Computed values

At the hybrid DFT (HSE06) level, the (010) surface of AgInZrTe3 in P21/m (8.2 Å film) shows an ionization potential (IP) of 5.25 eV. According to MS-B86bl, TaGe in #198 has a near-Fermi-level density of states (DOS, window half-width ≈ 0.2 eV) of 0.351 states/eV per atom. At the DFT (PBEsol) level, a neutral O vacancy (next to 1 Co and 1 Ge) in Ba2CoGe2O7 in P-421m (24-atom cell) shows a net spin magnetic moment per cell of 6 Bohr magnetons and a largest single-site spin moment (m_max) of 2.435 Bohr magnetons. At the PET-OMat-S (machine-learned potential) level, N incorporated on the S sublattice (N_S) (site 2 of 3) in NbW3S3Se5 in #6 (1 in 6) (remark: doubtful: it includes the strain energy of another functional's geometry) shows a substitutional energy of 1.82 eV.